DFT results

LaMgNi2Si2 (P-3m1) / PBEsol / elastic stiffness coefficient c33 177.1 GPa / elastic stiffness coefficient c44 60.09 GPa / free-carrier plasma energy averaged over all directions 4.327 eV / bare in-plane plasma frequency ω_p,ab 4.689 eV / ħω_p,c 3.490 eV / bulk resistivity × MFP, directional mean 12.12 10⁻¹⁶ Ω m²
InNiPdSc (F-43m) / MACE-MPA-0 (machine-learned potential) (remark: without LO-TO splitting) / highest phonon wavenumber at q = 0 (without LO–TO splitting) 190 1/cm
OPYZn (R-3m), [1-100], [11-20] shear strain component = +4.5% / HSE06 / lowest zone-centre optic mode frequency (negative when imaginary) 90.77 1/cm
BeZnSi2Sb4 (I-4) / PET-OMat-S (machine-learned potential) / G_H 34.89 GPa / VRH Young's modulus 86.40 GPa / elastic stiffness coefficient c11 87.47 GPa / elastic stiffness coefficient c12 39.01 GPa / elastic stiffness coefficient c13 38.25 GPa / elastic stiffness coefficient c33 89.22 GPa